Simulation summary

r²SCAN gives GeSi2O6 (C2) ([001] axis strained uniaxially by -0.75%) (remark: doubtful) a hole mass (harmonic mean over directions) of 3.402 m_e.
LDA gives SnGe3O8 (Pmmm) a hole mass (harmonic mean over directions) of 1.492 m_e.
r²SCAN predicts that HfSiC2 (P63mc) has a hole mass (harmonic mean over directions) of 1.331 m_e.
PBE predicts that Ge2SiN4 (Cc) (at 8 gigapascals) (remark: doubtful) has a hole mass (harmonic mean over directions) of 1.305 m_e.
WC predicts that CdAs2O6 (P-31m) (remark: doubtful) has a hole mass (harmonic mean over directions) of 2.619 m_e.
r²SCAN gives Sr2H3I (P-3m1) ([1-100] axis strained uniaxially by -2%) a hole mass (harmonic mean over directions) of 0.372 m_e.
revPBE predicts that Ba3ZrHf2O9 (P4/mmm) (under uniaxial strain of +3% in the [001] direction, other dimensions fixed) (remark: doubtful) has a hole mass (harmonic mean over directions) of 1.221 m_e.
PBEsol predicts that Rb2LuAgI6 (Fm-3m) (using the K2LuAgI6 cell parameters) has a hole mass (harmonic mean over directions) of 0.462 m_e.
PBE+D3 gives AuBr (P42/ncm) a hole mass (harmonic mean over directions) of 0.717 m_e.
PBE predicts that LaBiAl2O6 (R32) (+1.5% biaxial (0001) strain at constant perpendicular cell length) has a hole mass (harmonic mean over directions) of 1.812 m_e, an energy relative to the unstrained cell of 6.380 meV/atom and a mean in-plane stress, positive in tension of 6.371 GPa.
BLYP predicts that alpha-B6O ([1-100] axis strained uniaxially by +1.6%) (remark: doubtful) has a hole mass (harmonic mean over directions) of 0.562 m_e.
GFN1-xTB (tight binding) predicts that brookite TiO2 (Pbca) (+3% uniaxial strain along [010]) has a hole mass (harmonic mean over directions) of 2.672 m_e, an energy relative to the unstrained cell of 4.934 meV/atom and a uniaxial stress, positive in tension of 5.497 GPa. In the lab, unstrained TiO2 (anatase, I41/amd) shows a hole mass of 0.8 m_e (298 K).
GLLB-SC predicts that tetragonal TlInTe2 (I4/mcm) has a hole mass (harmonic mean over directions) of 0.477 m_e.
LDA gives WMo3S8 (P-6m2) a hole mass (harmonic mean over directions) of 0.754 m_e.
PBE gives Hf3ZrO8 (P-1) (remark: doubtful) a hole mass (harmonic mean over directions) of 1.285 m_e.
PBE gives Cs2SnCl3I3 (R3m) a hole mass (harmonic mean over directions) of 0.771 m_e.
PBE gives Ba2PbHf3O9 (P4/mmm) (+1.5% biaxial strain parallel to (110)) a hole mass (harmonic mean over directions) of 1.671 m_e and a mean in-plane stress, positive in tension of 4.476 GPa.
PBE predicts that Cu2PbO2 (C2/c) (+2.25% [100]/[010] shear strain) (remark: doubtful) has a hole mass (harmonic mean over directions) of 1.402 m_e.
r²SCAN+rVV10 predicts that Sr2BiTaO6 (Pmm2) (remark: doubtful) has a hole mass (harmonic mean over directions) of 1.135 m_e.
PBEsol+U+SOC predicts that PbZnSeTe (P3m1) has a hole mass (harmonic mean over directions) of 0.462 m_e.
PBE gives hexagonal WO3 (P6/mmm) (+1.5% [11-20]/[1-100] shear strain) (remark: doubtful) a hole mass (harmonic mean over directions) of 1.917 m_e.
rev-vdW-DF2 predicts that W3MoTe8 (Pmm2) (+1.5% biaxial strain parallel to (010)) has a hole mass (harmonic mean over directions) of 1.237 m_e, an energy relative to the unstrained cell of 5.184 meV/atom and a mean in-plane stress, positive in tension of 2.175 GPa.
r²SCAN predicts that Cd2MnSiO6 (Fm-3m) (remark: not the ground state) has a hole mass (harmonic mean over directions) of 1.305 m_e and a largest spin moment on one atom of 2.368 μB.
optB88-vdW gives 24R-SiC (R3m) (-3% biaxial strain parallel to (0001)) a hole mass (harmonic mean over directions) of 0.769 m_e. In the lab, unstrained SiC (6H, P63mc) shows a hole mass of 1 m_e.